Computed values

Task: estimate the vdW-DF-C09 result for BaZnO2(10-10) surface (#152) (thickness t = 11.9 Å).
Answer: ionization energy 3.7 eV

Q: What does PBEsol give for V_Ir (q = 0) (site 1 of 2) in PaIr3 (#123) (in-plane strain: +2.4% biaxial, plane: (001), cell size: 32 atoms, μ_Ir at the Ir-rich limit)?
A: The formation energy is 2.2 eV.